DFT results

tetragonal TiMn₂Co₄Sb₃ (P4₂/nmc, No. 137), point defect V_{Co}⁰ | r²SCAN | net magnetic moment of the vacancy supercell relative to the pristine supercell -0.21 μB
cubic Dy₄OsIn (F4̄3m, No. 216) | r²SCAN | volumetric mass density 10.13 g/cm3 | DOS at EF 0.75 per eV per atom
tetragonal MnU₄N₈ (I4/mmm, No. 139), point defect V_{N}⁰ | r²SCAN | net magnetic moment of the vacancy supercell relative to the pristine supercell 3.44 μB
Hf3Ta2C5 (R-3m) | r²SCAN | net magnetization 0.00 μB/atom